compound; symmetry; method; bulk modulus K [GPa]
rhombohedral NaScTe2; R-3m; r2SCAN+rVV10; 37
orthorhombic Cs3VS4; Pnma; r2SCAN meta-GGA; 17